Calculated properties

## aqueous cleavage of the Si-N bond of SiF-NH at a corner of the cage Si4(NH)6, whose other corners bear H (a cluster model of silicon nitride) by water, alt. to lowest path found, associative mechanism, pure H₂O, 3 additional explicit H₂O
PBE0-D3(BJ)/SMD//B3LYP-D4 results
remark: this method missed its lab check; ωB97M-V's Si-N barriers are far below those from measured etch rates
ΔG‡ at 25 °C (maximum rise in G from the reactants or any prior minimum): 74.6 kJ mol⁻¹

## the aqueous cleavage of the Si-O bond of Si(CH3)3-OSiH3 (a cluster model of a low-k organosilicate) by water (helped by NH4⁺), 3 further explicit waters, etchant at 1 mol/L, direct path with no adduct
ωB97M-V/SMD//B3LYP-D4 results
remark: this method missed its lab check
ΔG‡ at 25 °C (maximum rise in G from the reactants or any prior minimum): 120.0 kJ mol⁻¹
decadic logarithm of the Eyring–Polanyi rate per bond in s⁻¹ at 25 °C with etchant at 1 mol dm⁻³: -8.2
dilute-limit log k at 25 °C (k = second-order Eyring rate constant per bond in M⁻¹ s⁻¹): -8.2

## F⁻-mediated splitting of ScF$_2$(H$_2$O)-OSc(OH)$_2$(H$_2$O) (Sc$_2$O$_3$ model cluster) at its Sc–O bond under aqueous conditions, 3 additional explicit waters, etchant concentration 1 mol L⁻¹, via initial coordination of the entering ligand to the metal, not the lowest route located
r2SCAN-D4/SMD//B3LYP-D4 results
remark: this method missed its lab check; the metal has fewer neighbors than in many solids, so may react far more easily than its film; the metal may hold too few waters; ωB97M-V's barriers on metals are below measured ones; forms with a further bridge, which can be much lower, were left out
ΔG‡ at 25 °C (maximum rise in G from the reactants or any prior minimum): 48.5 kJ mol⁻¹

## the aqueous cleavage of the Ge-Si bond of Ge(OSiH3)2(SiH3)-SiH3 (a cluster model of SiGe under its native oxide) by water, 3 further explicit waters, in pure water, direct path with no adduct
PBE0-D3(BJ)/SMD//B3LYP-D4 results
remark: this method missed its lab check; ωB97M-V's barriers for Ge and SiGe are far above those from measured etch rates
ΔG‡ at 25 °C (maximum rise in G from the reactants or any prior minimum): 150.5 kJ mol⁻¹
log10 k (Eyring, per bond, k in s⁻¹, 25 °C, pure water): -13.6

## the aqueous oxidation of the Si-H bond of SiH2(SiH3)-H (a cluster model of silicon) by H2O2, 3 further explicit waters, etchant at 1 mol/L, one-step oxidation
PBE0-D3(BJ)/SMD//B3LYP-D4 results
remark: this method missed its lab check
ΔG‡ at 25 °C (maximum rise in G from the reactants or any prior minimum): 132.1 kJ mol⁻¹
decadic logarithm of the Eyring–Polanyi rate per bond in s⁻¹ at 25 °C with etchant at 1 mol dm⁻³: -10.4

## the aqueous oxidation of the Ge-Ge bond of Ge(GeH3)F2-GeH3 (a cluster model of germanium) by H2O2, 3 further explicit waters, etchant at 1 mol/L, multistep oxidation
ωB97M-V/SMD//B3LYP-D4 results
remark: this method missed its lab check; ωB97M-V's barriers for Ge and SiGe are far above those from measured etch rates
ΔG‡ at 25 °C (maximum rise in G from the reactants or any prior minimum): 118.7 kJ mol⁻¹
decadic logarithm of the Eyring–Polanyi rate per bond in s⁻¹ at 25 °C with etchant at 1 mol dm⁻³: -8.0
dilute-limit log k at 25 °C (k = second-order Eyring rate constant per bond in M⁻¹ s⁻¹): -8.0

## combined attack of HF(aq) and H$_3$O⁺(aq) that cleaves the Si–N bond in silicon nitride modeled as the cluster Si(NH$_2$)$_2$F-NHSiH$_3$, extra explicit H2O: 3, etchant: 1 mol/L, preassociated, mechanism: associative, path: alternative to lowest found
PBE0-D3(BJ)/SMD//B3LYP-D4 results
remark: this method missed its lab check; ωB97M-V's Si-N barriers are far below those from measured etch rates
ΔG‡ at 25 °C (maximum rise in G from the reactants or any prior minimum): 30.0 kJ mol⁻¹

## aqueous cleavage of the Ge-Ge bond of GeH3-GeH3 (a cluster model of germanium) by F⁻, 1 M etchant, +3 explicit H2O, direct reaction, no adduct formed
DLPNO-CCSD(T)/CBS//B3LYP-D4 plus ωB97M-V/SMD solvation results
remark: this method missed its lab check; ωB97M-V's barriers for Ge and SiGe are far above those from measured etch rates
ΔG‡ at 25 °C (maximum rise in G from the reactants or any prior minimum): 167.1 kJ mol⁻¹
decadic logarithm of the Eyring–Polanyi rate per bond in s⁻¹ at 25 °C with etchant at 1 mol dm⁻³: -16.5

## wet chemical oxidation of the Ge-Si bond in SiGe (cluster model Ge(SiH$_3$)$_2$F-SiH$_3$) by HO$_2$⁻ in water, extra explicit H2O: 3, etchant: 1 mol/L, path: alternative to lowest found, mechanism: multistep oxidation
ωB97M-V/SMD//B3LYP-D4 results
remark: this method missed its lab check; rough, as a constrained structure stands in for a saddle; ωB97M-V's barriers for Ge and SiGe are far above those from measured etch rates
ΔG‡ at 25 °C (maximum rise in G from the reactants or any prior minimum): 40.6 kJ mol⁻¹

## Ta–O bond scission in aqueous TaO(OH)$_2$-OTaO(OH)$_2$, a molecular model of Ta$_2$O$_5$, by H2O with the aid of NH$_3$, 1 M etchant, +3 explicit H2O, hydrolytic cleavage
r2SCAN-D4/SMD//B3LYP-D4 results
remark: this method missed its lab check; rough, as its top isn't a saddle; the metal has fewer neighbors than in many solids, so may react far more easily than its film; the metal may hold too few waters; ωB97M-V's barriers on metals are below measured ones; forms with a further bridge, which can be much lower, were left out
ΔG‡ at 25 °C (maximum rise in G from the reactants or any prior minimum): 58.9 kJ mol⁻¹
decadic logarithm of the Eyring–Polanyi rate per bond in s⁻¹ at 25 °C with etchant at 1 mol dm⁻³: 2.5

## aqueous Si-N scission with H$_3$PO$_4$ as the etching species (Si(NH$_2$)$_3$-NHCH$_3$ cluster for SiCN), microsolvated by 3 extra waters, 1 mol/L etchant, associative route
LC-ωPBE-D3(BJ)/SMD//B3LYP-D4 results
remark: this method missed its lab check; probably overstates the barrier, as another protonated group would leave first; ωB97M-V's Si-N barriers are far below those from measured etch rates
ΔG‡ at 25 °C (maximum rise in G from the reactants or any prior minimum): 47.4 kJ mol⁻¹
decadic logarithm of the Eyring–Polanyi rate per bond in s⁻¹ at 25 °C with etchant at 1 mol dm⁻³: 4.5

## the aqueous cleavage of the Si-O bond of Si(OH)2-O in the ring Si(OH)2O(SiH2O)4 (a cluster model of SiO2) by HF, 3 further explicit waters, etchant at 1 mol/L, an alternative to the lowest path found, associative path
PBE0-D3(BJ)/SMD//B3LYP-D4 results
remark: this method missed its lab check
ΔG‡ at 25 °C (maximum rise in G from the reactants or any prior minimum): 50.8 kJ mol⁻¹

## aqueous Si-Si cleavage reaction between NH$_3$ and the SiH(SiH$_3$)$_2$-SiH$_3$ cluster model of silicon, 1 M etchant, +3 explicit H2O, direct reaction, no adduct formed
ωB97M-V/C-PCM//B3LYP-D4 results
remark: this method missed its lab check
ΔG‡ at 25 °C (maximum rise in G from the reactants or any prior minimum): 152.7 kJ mol⁻¹
decadic logarithm of the Eyring–Polanyi rate per bond in s⁻¹ at 25 °C with etchant at 1 mol dm⁻³: -14.0

## Si-C hydrolysis step in acidic wet etching of low-k OSG (modeled by the Si(OH)F$_2$-CH$_3$ cluster) with aqueous H$_3$O⁺, microsolvated by 3 extra waters, 1 mol/L etchant, associative route
ωB97M-V/SMD//B3LYP-D4 results
remark: this method missed its lab check; probably too high, as the hydronium must stay beside the bond
ΔG‡ at 25 °C (maximum rise in G from the reactants or any prior minimum): 191.4 kJ mol⁻¹
decadic logarithm of the Eyring–Polanyi rate per bond in s⁻¹ at 25 °C with etchant at 1 mol dm⁻³: -20.7
dilute-limit log k at 25 °C (k = second-order Eyring rate constant per bond in M⁻¹ s⁻¹): -20.7

## splitting of the silicon model compound Si(OH)$_3$-SiH$_3$ at the Si-Si bond by the F⁻ anion in water, microsolvated by 4 extra waters, 1 mol/L etchant, associative route
DLPNO-CCSD(T)/CBS//B3LYP-D4 plus ωB97M-V/SMD solvation results
remark: this method missed its lab check
ΔG‡ at 25 °C (maximum rise in G from the reactants or any prior minimum): 49.9 kJ mol⁻¹
decadic logarithm of the Eyring–Polanyi rate per bond in s⁻¹ at 25 °C with etchant at 1 mol dm⁻³: 4.0

## aqueous Sc-O scission with HCl as the etching species (Sc(OH)F(H$_2$O)-OSc(OH)$_2$(H$_2$O) cluster for Sc$_2$O$_3$), pathway via initial coordination of the entering group to the metal, an alternative to the lowest one located, 3 additional explicit waters, preassembled etchant at 1 mol/L
ωB97M-V/C-PCM//B3LYP-D4 results
remark: this method missed its lab check; the vibrations don't confirm a saddle; the metal has fewer neighbors than in many solids, so may react far more easily than its film; the metal may hold too few waters; ωB97M-V's barriers on metals are below measured ones; forms with a further bridge, which can be much lower, were left out
ΔG‡ at 25 °C (maximum rise in G from the reactants or any prior minimum): 69.5 kJ mol⁻¹